Calculated properties

PBEsol on HSE06 geometries run on bilayer model 2 of a-SiO2 on top of a-InGaZnO4, O vacancy (charge +2; 0.4 Å into the amorphous SiO2 from the interface; nearest its centre are Si at 2.1 Å, In at 2.4 Å and O at 2.4 Å) in a stack (remark: atoms' shifts narrowly missed their lab check; one small model of the interface; includes a wider rearrangement of the stack) finished: initial-state shift in the 1s binding energy of one oxygen atom caused by the defect centered 3.1 Å away = -0.35 eV, defect-induced O 1s BE shift without final-state effects (one atom 3.2 Å from the defect center, 3rd highest signed value of the 3 site types there) = 0.76 eV, defect-induced O 1s XPS binding energy shift in the initial-state approximation for an atom located 3.2 Å from the center of the defect, ranked 2nd of the 3 types there in descending order of value = 0.90 eV, initial-state O 1s BE shift due to the defect for the atom with the highest of 3 distinct values 3.2 Å from its center = 1.21 eV, initial-state Si 2p BE shift due to the defect for the atom with the lower of 2 distinct values 3.4 Å from its center = 0.72 eV, initial-state Si 2p core-level shift (CLS) in binding energy due to the defect for a single atom at 3.4 Å from its centre (higher in value of 2 inequivalent sites there) = 1.31 eV
PBEsol on HSE06 geometries run on (001)Si/HfO2 structure, Si dangling bond (backed by three Si) with P in place of the Si (charge 0; 0.5 Å into the Si from the interface; nearest its centre are P at 0.0 Å, Si at 2.3 Å and Si at 2.3 Å) in a stack (remark: atoms' shifts narrowly missed their lab check; one small model of the interface) finished: mean initial-state O 1s core-electron binding energy shift (ΔCEBE) induced by the defect on 2 atoms lying 3.9 Å from its centre = -0.01 eV, mean initial-state Si 2p core-electron binding energy shift (ΔCEBE) induced by the defect on 2 atoms lying 3.9 Å from its centre = 0.04 eV, mean initial-state Si 2p core-electron binding energy shift (ΔCEBE) induced by the defect on 2 atoms lying 4.1 Å from its centre = 0.06 eV, initial-state shift in the 4f binding energy of one hafnium atom caused by the defect centered 4.1 Å away = 0.00 eV